{"formula": "NdIrAs", "sg": "I41md", "case": "on the lattice of NdIrP", "xc": "DFT (PBEsol)", "density of electronic states g(E) within roughly 0.2 eV on either side of the Fermi level [states/eV per atom]": 2.105, "spin polarization near the Fermi level [%]": 73.75, "largest atomic spin magnetic moment [μB]": 2.950}
{"formula": "FeSi-type CrGe", "case": "uniaxial strain ∥ [111]: +1.5%, transverse dimensions constant", "xc": "DFT (PBEsol)", "density of electronic states g(E) within roughly 0.2 eV on either side of the Fermi level [states/eV per atom]": 0.966, "spin polarization near the Fermi level [%]": 32.06, "largest atomic spin magnetic moment [μB]": 0.855, "E_strain [meV/atom]": 2.740, "uniaxial stress σ (positive in tension) [GPa]": 4.439}
{"formula": "tetragonal Fe3B2", "sg": "P4/mbm", "case": "at p = 6 GPa", "xc": "r2SCAN-L", "density of electronic states g(E) within roughly 0.2 eV on either side of the Fermi level [states/eV per atom]": 0.693, "spin polarization near the Fermi level [%]": -20.83, "largest atomic spin magnetic moment [μB]": 2.148}
{"formula": "orthorhombic SnCd3SeTe3", "sg": "Amm2", "case": "[100]–[010] shear strain: +3%", "xc": "DFT (PBEsol)", "density of electronic states g(E) within roughly 0.2 eV on either side of the Fermi level [states/eV per atom]": 0.128, "E_strain [meV/atom]": 0.914, "shear stress τ [GPa]": 0.300}
{"formula": "monoclinic Zr2Ta2NbCo", "sg": "C2/m", "case": "+2% uniaxial strain parallel to [001]", "xc": "DFT-LDA", "density of electronic states g(E) within roughly 0.2 eV on either side of the Fermi level [states/eV per atom]": 0.814}
{"formula": "cubic ZrIrCuIn", "sg": "F-43m", "xc": "SCAN", "density of electronic states g(E) within roughly 0.2 eV on either side of the Fermi level [states/eV per atom]": 0.648, "average electron speed at the Fermi level [10⁵ m/s]": 4.038}
{"formula": "tetragonal Pt4NiCd", "sg": "P4/mmm", "xc": "MGGAC", "density of electronic states g(E) within roughly 0.2 eV on either side of the Fermi level [states/eV per atom]": 0.540, "largest atomic spin magnetic moment [μB]": 1.073}
{"formula": "MgScBi", "sg": "P4/nmm", "xc": "WC", "density of electronic states g(E) within roughly 0.2 eV on either side of the Fermi level [states/eV per atom]": 0.863}
{"formula": "tetragonal FeRh3Al2", "sg": "P4/mmm", "case": "biaxial ε∥ = -2.4%, (001) plane", "xc": "DFT-LDA", "density of electronic states g(E) within roughly 0.2 eV on either side of the Fermi level [states/eV per atom]": 0.515, "spin polarization near the Fermi level [%]": -48.09, "largest atomic spin magnetic moment [μB]": 2.905, "orbital contribution to the magnetic moment of the most magnetic element [μB]": 0.071, "E_strain [meV/atom]": 12.78, "average in-plane stress (tensile positive) [GPa]": -6.130}
{"formula": "tetragonal CaNi2AlIn", "sg": "I-4m2", "xc": "HSE06 hybrid DFT", "density of electronic states g(E) within roughly 0.2 eV on either side of the Fermi level [states/eV per atom]": 0.419}
{"formula": "tetragonal Hf2IrGe2", "sg": "P4/mbm", "case": "in the unit cell of Ta2IrGe2", "xc": "vdW-DF-cx", "density of electronic states g(E) within roughly 0.2 eV on either side of the Fermi level [states/eV per atom]": 0.466}
{"formula": "Ca5PdAg4", "sg": "P4/mmm", "case": "+1% uniaxial strain along [100], other dimensions held", "xc": "r2SCAN meta-GGA", "density of electronic states g(E) within roughly 0.2 eV on either side of the Fermi level [states/eV per atom]": 0.572, "E_strain [meV/atom]": 0.543, "uniaxial stress σ (positive in tension) [GPa]": 0.599}
{"formula": "hexagonal Hf3AgCu2Zn3", "sg": "P-62m", "xc": "r2SCAN meta-GGA", "density of electronic states g(E) within roughly 0.2 eV on either side of the Fermi level [states/eV per atom]": 0.535}
{"formula": "Ag3SiTe4", "sg": "I-42m", "case": "on the lattice of Cu3SiTe4", "xc": "DFT (PBEsol)", "density of electronic states g(E) within roughly 0.2 eV on either side of the Fermi level [states/eV per atom]": 0.477}
{"formula": "Ta5Os", "sg": "P4/mmm", "xc": "LAK", "density of electronic states g(E) within roughly 0.2 eV on either side of the Fermi level [states/eV per atom]": 0.650}
{"formula": "tetragonal Hg2SnS2Te", "sg": "I4/mmm", "xc": "rMS-RPBEl", "density of electronic states g(E) within roughly 0.2 eV on either side of the Fermi level [states/eV per atom]": 0.268}